{"compound": "Ru(EtCp)2 adsorbed on GaN(0001), with NH2 on three in four of the top Ga atoms and NH3 on the rest", "system": "coverage 0.95 × 10¹⁴ cm⁻², molecular state", "method": "rev-vdW-DF2//r2SCAN+rVV10", "remark": "not checked against measurements; the slab has an unscreened polarization field", "adsorption energy (negative if bound) [eV]": -0.69}
{"compound": "CH3 adsorbed on the (110) face of molybdenum with an existing adlayer of 2.3 EtCp/nm²", "system": "surface cell area 1.75 nm²", "method": "r2SCAN+rVV10//rev-vdW-DF2", "remark": "the same calculation in rev-vdW-DF2 missed its lab check on clean surfaces", "adsorption energy (negative if bound) [eV]": -2.53}
{"compound": "SiCl4 adsorbed on Si-terminated tetragonal MoSi2(112) precovered with 4.0 N(CH3)2 per nm²", "system": "1.24 nm² cell", "method": "r2SCAN+rVV10//rev-vdW-DF2", "remark": "the same calculation in rev-vdW-DF2 missed its lab check on clean surfaces", "adsorption energy (negative if bound) [eV]": -0.42, "change in adsorption energy from the clean surface (positive if weaker) [eV]": 0.01}
{"compound": "NO* on CO-precovered Ru(0001), 9.8 CO nm⁻²", "system": "surface cell area 1.02 nm²", "method": "rev-vdW-DF2", "remark": "this method missed its lab check on clean surfaces", "adsorption energy (negative if bound) [eV]": -2.53, "change in adsorption energy from the clean surface (positive if weaker) [eV]": 0.33}
{"compound": "CpH adsorbed on Al/Cu-terminated θ-CuAl2(101)", "method": "rev-vdW-DF2", "remark": "this method missed its lab check", "adsorption energy (negative if bound) [eV]": -0.69, "formation energy (against CH4(g) and H2(g)) [eV]": 5.31}
{"compound": "dicobalt hexacarbonyl tert-butylacetylene adsorbed on Si(100)-(2×1), with one NH2 and one H on each dimer, and every NH2 on the same side of the row", "system": "coverage 0.42 × 10¹⁴ cm⁻², molecular state", "method": "RPBE-D3//r2SCAN+rVV10", "remark": "not checked against measurements", "adsorption energy (negative if bound) [eV]": -0.69}
{"compound": "CH3 on CH3-precovered Ir(211) (precoverage 8.2 nm⁻²)", "system": "surface cell area 1.09 nm²", "method": "r2SCAN+rVV10//rev-vdW-DF2", "remark": "the same calculation in rev-vdW-DF2 missed its lab check on clean surfaces", "adsorption energy (negative if bound) [eV]": -1.38, "change in adsorption energy from the clean surface (positive if weaker) [eV]": 1.35}
{"compound": "BF3 adsorbed on bare GaAs(110)", "system": "coverage 0.74 per nm², intact", "method": "HSE06-D3//r2SCAN+rVV10", "remark": "the same calculation in r2SCAN+rVV10 missed its lab check", "adsorption energy (negative if bound) [eV]": -0.46}